| Compound | System | Method | Remark | Result |
|---|---|---|---|---|
| TiN(001)/a-SiO₂/TiN(001) MIM structure with 1.7 added oxygen atoms per nm² | Ti atom (bonded to 5 N at 2.06 to 2.17 Å and 1 H at 2.09 Å; bonded to the added H; in the electrode's outer plane) at interstitial H (2.0 Å into the amorphous SiO2 from the electrode's outer plane) in a stack | r2SCAN ΔSCF | atoms' shifts narrowly missed their lab check; one small model of the interface | Ti 2p core-level shift (CLS) referenced to the same atom in the defect-free cell 0.18 eV |
| monoclinic HfO2(010) between TiN(001) electrodes with 3.7 more O per nm² | Ti atom (bonded to 6 N at 1.87 to 2.42 Å and 1 O at 2.10 Å; bonded to the added N; 0.3 Å outside the electrode's outer plane) at interstitial N (1.7 Å into the monoclinic HfO2(010) from the electrode's outer plane) in a stack | LAK ΔSCF on r2SCAN geometries | atoms' shifts narrowly missed their lab check; one small model of the interface; includes a wider rearrangement of the stack | Ti 2p core-level shift (CLS) referenced to the same atom in the defect-free cell 0.12 eV |
| anatase (TiO₂) | Al_{Ti}-V_{O} complex, charge +1, atom: Ti with 5 O at 1.84 to 1.94 Å, 2.1 Å from the defect | HSE06 ΔSCF on r2SCAN geometries | such values missed their lab check, which had only other elements; HSE06 may give another structure | Ti 2p binding energy shift with respect to the pristine bulk -0.32 eV |